Computed values

[r2SCAN meta-GGA] tetragonal HoBi2O4I (P4/mmm), at T = 600 K: frequency below which phonons contribute 50% of κ_L in 100 nm grains = 71 cm⁻¹, frequency below which phonons contribute 90% of κ_L in 100 nm grains = 321 cm⁻¹
[r2SCAN meta-GGA] tetragonal CuCrTeO6 (P4_2nm), at T = 300 K: frequency below which phonons contribute 50% of κ_L in 100 nm grains = 116 cm⁻¹, frequency below which phonons contribute 90% of κ_L in 100 nm grains = 237 cm⁻¹
[r2SCAN+rVV10] orthorhombic SrCaCdP2 (Cmc2_1), at T = 600 K: frequency below which phonons contribute 50% of κ_L in 100 nm grains = 50 cm⁻¹, frequency below which phonons contribute 90% of κ_L in 100 nm grains = 162 cm⁻¹
[r2SCAN meta-GGA] NaMgAs (P4/nmm), at 300 K: frequency below which phonons contribute 50% of κ_L in 100 nm grains = 83 cm⁻¹, frequency below which phonons contribute 90% of κ_L in 100 nm grains = 273 cm⁻¹
[r2SCAN+rVV10] hexagonal Ga4TeSe3 (P6_3mc), at T = 600 K: frequency below which phonons contribute 50% of κ_L in 100 nm grains = 55 cm⁻¹, frequency below which phonons contribute 90% of κ_L in 100 nm grains = 98 cm⁻¹
[r2SCAN meta-GGA] orthorhombic HfO2 (Pbca), at T = 600 K: frequency below which phonons contribute 50% of κ_L in 100 nm grains = 91 cm⁻¹, frequency below which phonons contribute 90% of κ_L in 100 nm grains = 404 cm⁻¹
[r2SCAN+rVV10] orthorhombic VSe5 (Cmcm), at T = 600 K: frequency below which phonons contribute 50% of κ_L in 100 nm grains = 58 cm⁻¹, frequency below which phonons contribute 90% of κ_L in 100 nm grains = 122 cm⁻¹
[r2SCAN+U] LiSrFeF6 (P21/c), at 300 K: frequency below which phonons contribute 50% of κ_L in 100 nm grains = 49 cm⁻¹, frequency below which phonons contribute 90% of κ_L in 100 nm grains = 132 cm⁻¹
[r2SCAN meta-GGA] chalcopyrite BeSiN2 (I-42d), at 600 K: frequency below which phonons contribute 50% of κ_L in 100 nm grains = 280 cm⁻¹, frequency below which phonons contribute 90% of κ_L in 100 nm grains = 560 cm⁻¹
[r2SCAN+rVV10] monoclinic TeSe2 (C2), at T = 600 K: frequency below which phonons contribute 50% of κ_L in 100 nm grains = 38 cm⁻¹, frequency below which phonons contribute 90% of κ_L in 100 nm grains = 86 cm⁻¹
[r2SCAN+rVV10] monoclinic Mn2PtS6 (C2/m), at T = 300 K: frequency below which phonons contribute 50% of κ_L in 100 nm grains = 92 cm⁻¹, frequency below which phonons contribute 90% of κ_L in 100 nm grains = 162 cm⁻¹
[r2SCAN+U] trigonal FeGaIrO6 (P-31c), at T = 300 K: frequency below which phonons contribute 50% of κ_L in 100 nm grains = 83 cm⁻¹, frequency below which phonons contribute 90% of κ_L in 100 nm grains = 244 cm⁻¹